First-principles data

BH(ads) on Co(0001), 0.85 nm² of surface per periodic cell / rev-vdW-DF2 / work function (1.2 per nm²) 5.28 eV / mean Bader charge per adsorbate (1.2 per nm²) -0.08 e / work function (4.7 per nm²) 5.00 eV / mean Bader charge per adsorbate (4.7 per nm²) -0.13 e / work function (7.1 per nm²) 5.46 eV / mean Bader charge per adsorbate (7.1 per nm²) -0.09 e
TiN [Fm-3m], free-standing 1.2 nm thick (110) film, 8 atomic layers / r²SCAN (remark: this method missed its lab check on elements' work functions) / work function 3.04 eV
N adsorbed on clean Ru(0001), coverage 1.3 nm⁻², simulation cell with a 0.76 nm² cross-section parallel to the surface / r2SCAN+rVV10 (remark: this method missed its lab check on level shifts) / work function 5.19 eV / change in work function from the unmodified surface 0.11 eV
single Mg atom on free-standing graphene with a C monovacancy, adsorption configuration, supercell of 71 atoms excluding the adatom / r2SCAN+rVV10 / work function (on the atom's side) 3.64 eV
coherent epitaxial Al film on Os(0001), 2 ML / r2SCAN+rVV10 / work function 3.76 eV / shortest distance from the first layer to substrate Os 2.62 Å / Bader charge per atom of the first layer 1.30 e / magnitude of the top layer's Hirshfeld spin moment per atom 0.00 μB
overlayer of Ti atoms on C49-TiSi2(021) (Si termination, a < c < b), 1.36 nm² of surface per periodic cell / rev-vdW-DF2 (remark: lies above a mixture of thinner and denser layers in rev-vdW-DF2; the program warned about an electronic state) / work function (11.1 per nm²) 4.00 eV / mean Bader charge per adsorbate (11.1 per nm²) 0.59 e / work function (12.5 per nm²) 3.86 eV / mean Bader charge per adsorbate (12.5 per nm²) 0.48 e / work function (14.7 per nm²) 3.70 eV / mean Bader charge per adsorbate (14.7 per nm²) 0.43 e
an adlayer of atomic F on Al-terminated Al3Ta(110), 1.4 nm² cell / rev-vdW-DF2 (remark: the surface itself rearranges; lies above a mixture of thinner and denser layers in rev-vdW-DF2; may be far too high, as forms that rebuild the surface were set aside) / work function (12.9 per nm²) 4.85 eV / mean Bader charge per adsorbate (12.9 per nm²) -0.92 e
N adsorbed on clean Al(110), coverage 17.8 nm⁻², simulation cell with a 0.90 nm² cross-section parallel to the surface / RPBE//r2SCAN+rVV10 (remark: a rebuilt layer, which a real surface needn't reach; r2SCAN+rVV10 missed its lab check on level shifts) / work function 3.17 eV / change in work function from the unmodified surface -0.86 eV
HCOO(ads) on Mo(321), 1.11 nm² of surface per periodic cell / rev-vdW-DF2 / work function (0.9 per nm²) 4.20 eV / mean Bader charge per adsorbate (0.9 per nm²) -0.69 e / work function (2.7 per nm²) 3.95 eV / mean Bader charge per adsorbate (2.7 per nm²) -0.91 e / work function (3.6 per nm²) 4.29 eV / mean Bader charge per adsorbate (3.6 per nm²) -1.21 e
an adlayer of atomic I on Al-terminated Al3Ti(110), 1.4 nm² cell / rev-vdW-DF2 / work function (0.7 per nm²) 4.44 eV / mean Bader charge per adsorbate (0.7 per nm²) -0.71 e / work function (2.1 per nm²) 4.56 eV / mean Bader charge per adsorbate (2.1 per nm²) -0.69 e / work function (2.9 per nm²) 4.62 eV / mean Bader charge per adsorbate (2.9 per nm²) -0.69 e
C/HfSi(210) (atomic adlayer, Si-terminated substrate, b < c < a), 1.07 nm² of surface per periodic cell / rev-vdW-DF2 (remark: the surface itself rearranges; lies above a mixture of thinner and denser layers in rev-vdW-DF2) / work function (9.4 per nm²) 4.55 eV / mean Bader charge per adsorbate (9.4 per nm²) -2.17 e
cubic niobium [Im-3m, no. 229], unsupported (110) film with a thickness of 3.05 nm, made, 13 ML thick / PBEsol on rescaled r2SCAN geometries (remark: this method missed its lab check on elements' work functions) / work function 4.61 eV
cubic rhodium aluminide [Pm-3m, no. 221], free-standing [110] NW (diameter 0.98 nm), 24-atom Al12Rh12 repeat unit / r²SCAN (remark: this method missed its lab check on elements' work functions) / work function 4.47 eV
an adlayer of CHC on Si-terminated hexagonal MoSi2(10-11), 1.07 nm² cell / rev-vdW-DF2 / work function (4.7 per nm²) 4.07 eV / mean Bader charge per adsorbate (4.7 per nm²) -2.29 e / work function (6.6 per nm²) 3.84 eV / mean Bader charge per adsorbate (6.6 per nm²) -2.03 e
cubic cobalt monosilicide [P213, no. 198], unsupported (100) film with a thickness of 0.66 nm, made, 12 layers of atoms, each face ending in cobalt and silicon, cut 0.87 Å above the Co/Si layer beneath / r²SCAN (remark: this method missed its lab check on elements' work functions; magnetic here, unlike the bulk, perhaps spuriously) / work function 4.61 eV
coherent epitaxial Ni film on Pt(111), 1 monolayer / r2SCAN+rVV10 (remark: the slab's magnetism may be an artefact) / work function 5.21 eV / shortest distance from the first layer to substrate Pt 2.56 Å / Bader charge per atom of the first layer 0.21 e / magnitude of the top layer's Hirshfeld spin moment per atom 0.92 μB / top layer's d-band centre relative to the Fermi level -1.52 eV
an adlayer of CN on Si-terminated MnP-type RhSi(011) (axes b < a < c), 1.58 nm² cell / rev-vdW-DF2 (remark: the surface itself rearranges; lies above a mixture of thinner and denser layers in rev-vdW-DF2) / work function (8.8 per nm²) 7.92 eV / mean Bader charge per adsorbate (8.8 per nm²) -0.71 e
cubic ruthenium aluminide [Pm-3m, no. 221], free-standing [111] NW (diameter 1.33 nm), 54-atom Al27Ru27 repeat unit / PBEsol on rescaled r2SCAN geometries (remark: this method missed its lab check on elements' work functions) / work function 4.68 eV
adlayer of IrCp on Ir(111), 1.61 nm² of surface per periodic cell / rev-vdW-DF2 / work function (0.6 per nm²) 4.81 eV / mean Bader charge per adsorbate (0.6 per nm²) 0.32 e / work function (1.2 per nm²) 4.30 eV / mean Bader charge per adsorbate (1.2 per nm²) 0.24 e / work function (1.9 per nm²) 4.01 eV / mean Bader charge per adsorbate (1.9 per nm²) 0.19 e
acetylacetonate (acac) adlayer on Al/Co-terminated CoAl(110), 1.6 nm² cell, acac: acetylacetonate / rev-vdW-DF2 (remark: at best metastable in rev-vdW-DF2) / work function (2.5 per nm²) 3.51 eV / mean Bader charge per adsorbate (2.5 per nm²) -1.85 e
one Cu atom on a free-standing trigonal-prismatic (1H) TaS2 monolayer missing one S atom from its upper face, adsorption from the upper side, 47 sheet atoms per supercell / rev-vdW-DF2 / work function (on the atom's side) 5.87 eV
coherent epitaxial Ag film on Ti(0001), 1 monolayer / r2SCAN+rVV10 (remark: the slab's magnetism may be an artefact) / work function 3.73 eV / shortest distance from the first layer to substrate Ti 2.84 Å / magnitude of the top layer's Hirshfeld spin moment per atom 0.00 μB / top layer's d-band centre relative to the Fermi level -4.81 eV
free-standing monolayer 1H-TaS2 with O in place of one S of the upper face, 48-atom periodic supercell / rev-vdW-DF2 / work function (upper face) 6.12 eV
NH3(ads) on IrAl(110), mixed Al–Ir termination, 1.02 nm² of surface per periodic cell / rev-vdW-DF2 (remark: at best metastable in rev-vdW-DF2) / work function (7.8 per nm²) 2.33 eV / mean Bader charge per adsorbate (7.8 per nm²) -0.16 e